Calculated properties

Task: estimate the DFT-LDA result for monoclinic PbCd3S2Te2 (space group #6).
Answer: volume per atom 27.8 Å³ per atom